Simulation summary

Formula & System & Theory & Remark & Result \\
\hline
hexagonal BN & pair made of a beryllium-on-boron substitution and an oxygen-on-nitrogen substitution, at the measured lattice, charge 0 & r2SCAN & - & avg. Bader charge (2 B sites, 1.9 Å from defect center) 2.25 e; avg. Bader charge (2 N sites, 2.0 Å from defect center) -2.26 e; avg. Bader charge (2 N sites, 2.6 Å from defect center) -2.22 e; avg. Bader charge (2 B sites, 2.7 Å from defect center) 2.22 e; avg. Bader charge (2 N sites, 3.1 Å from defect center) -2.23 e; avg. Bader charge (2 B sites, 3.2 Å from defect center) 2.22 e \\
an extra B atom in amorphous MoN & relaxed from the largest voids, mean over sites & r2SCAN & a learned potential made the glass & electrons lost by B at its resting site (Bader analysis) 1.69 e; atoms-in-molecules (AIM) volume of B at its stable site 3.5 Å^3; B magnetic moment at the energy minimum 0 μ_B; d_min(B–X) at rest, X = any neighbouring atom 1.48 Å \\